First-principles data

Compound, Space group, Case, Theory, Remark, Result, experiment
Na6PdP2 (sodium palladium phosphide), "R-3m, rhombohedral", -, r²SCAN shifted to the HSE06 gap, -, direct absorption coefficient at 589 nm 17 per μm, -
La-Ru-Pt compound La4RuPt2, "Pbam, orthorhombic", -, r2SCAN, -, platinum electric field gradient (Vzz) -11.4 ×10²¹ V/m²; ηQ(Pt) 0.02, -
Tb2Co3Si5, Ibam, -, r2SCAN, -, spin stiffness D 573 meV Å²; exchange stiffness coefficient 0.98 pJ/m, -
α-NbO2, "I4_1/a, tetragonal", "Nb monovacancy (V_{Nb}), Wyckoff position 16f (0.13, 0.38, 0.22)", r²SCAN with HSE06 band edges, "further charges may be stable; The perfect crystal gains by a distortion that a defect or a carrier set off in another calculation, so it is probably unstable at 0 K, and these numbers are for the undistorted form", (3+/1-) charge transition level below the CBM 0.48 eV, -
Ba3ZnNb2O9 (barium zinc niobium oxide), "P-3m1, trigonal", Nb on the Zn site (Nb_{Zn}), r²SCAN with HSE06 band edges, further charges may be stable, "PL FWHM (300 K, hole capture, initial charge +2) 0.63 eV", -
CaGeN2(100) [I-42d] with a Pd3S(001) [Cmcm] overlayer, -, -, r²SCAN+rVV10, this method failed a lab check: work of separation, W_sep 2.10 J/m^2, -
Ti-Pd-Zn compound TiPdZn, "P-62m, hexagonal", -, r2SCAN, -, θCW 154 K, -
As2GeTe4, "R-3m, rhombohedral", -, GW (G0W0 from HSE06), -, calculated E_gap 0.40 eV, -
Cu2ZnSiTe2S2, C2, -, r2SCAN, -, √⟨u_a²⟩ of S at 298 K 0.090 Å; u_rms(S) along b at 298 K 0.094 Å; S c-axis RMS displacement at 298 K 0.093 Å, -
2H-NaS2Ta, -, -, r²SCAN shifted to the HSE06 gap, -, direct absorption coefficient at 589 nm 14 per μm, -
Mn2FeO4 (manganese iron oxide), "C2/c, monoclinic", -, r²SCAN+U, -, net magnetic moment μ 0.57 μB/atom, Mn2FeO4 (spinel): saturation moment per atom 0.221 μB
Pd-Au-Bi compound PdAu2Bi, "Pmmn, orthorhombic", -, r2SCAN, -, Au NQCC (absolute value) 162 MHz; highest zero-field quadrupole resonance frequency of the Au nuclei 81.8 MHz, -